Computed values

C3H3N7S3 (P-1), at 3 GPa | PBEsol+D3 (remark: doubtful) | conduction-band effective mass 0.99 m0
Hf3IrPdIn3 (P-6), +2% biaxial strain in the (11-20) plane, other dimensions held | DFT-PBEsol | D(E) averaged from about 0.2 eV below to about 0.2 eV above E_F 0.405 states/eV per atom | half-trace of the in-plane stress tensor (compression negative) 5.194 GPa
titanium aluminum bromide TiAlBr6 (R-3) | PET-OMat-S (machine-learned potential) | atomic volume 27 Å^3/atom
C14H20CuF12N2O2 (P2/c), at 1.5 GPa | HSE03 | highest spin moment of any atom 0.660 μB